{"formula": "CoIrAl₂", "sg": "No. 123", "xc": "BLYP", "magnetic moment [μB per atom]": 0.05}